At the SCAN level, TiPtCu2 (space group #123) shows a volume per atom of 13.4 A^3/atom.

According to EAM (force field), Ni3Pb (space group #194) (remark: doubtful: it relaxed to a cell whose proportions differ from the given one's by over 8%) has a compression modulus of 95 GPa.

At the optPBE-vdW level, Ti6Si2C (space group #123) shows a N(E) within ~0.2 eV of E_F of 1.141 states/eV per atom.

At the vdW-DF-cx level, Hf2VS2Se4 (space group #156) shows a N(E) within ~0.2 eV of E_F of 0.330 states/eV per atom, a spin polarisation near the Fermi level of 81.71 % and a maximum spin magnetic moment on a single atom of 1.376 Bohr magnetons.

At the LAK level, VW (space group #221) shows a heat of formation of -0.05 eV/atom.

According to PET-OMat-S (machine-learned potential), TiNi4Au (space group #216) has a lowest Γ-point phonon frequency excluding acoustic modes (imaginary reported as negative) of 93.76 cm⁻¹.

At the r²SCAN level, CsYSnCl6 (space group P312) (-2.25% biaxial strain in the (0001) plane) shows a unit cell dimension a of 7.079 Å, a c lattice constant of 7.806 Å, a density of 2.712 g/cc, a mean nearest-neighbor separation of 2.759 Å, a d_min(Cl–first shell) of 2.643 Å and a d_max from Cl to its first coordination shell of 2.827 Å.

At the HISS level, Ag3VTe4 (space group #215) (+1% (110) biaxial strain) (remark: without LO-TO splitting) shows a maximum zone-center phonon frequency (no LO-TO splitting) of 279 cm⁻¹.

According to HSE06, Ti3Rh2CoAl3 (space group #189) (remark: without LO-TO splitting) has a maximum zone-center phonon frequency (no LO-TO splitting) of 379 cm⁻¹.

According to HSE12s+SOC, Mg3Ir2RhSn3 (space group P-62m) (on the lattice of Mg3Ir2RhGa3) has a N(E) within ~0.2 eV of E_F of 0.300 states/eV per atom.

At the HSE06 level, MgIn2GeO6 (space group #148) (in the unit cell of MgLa2GeO6) shows a calculated band-gap energy of 3.17 eV.

At the AM05 level, Ti4TaWAl6 (space group C2/m) shows a heat of formation of -0.31 eV/atom.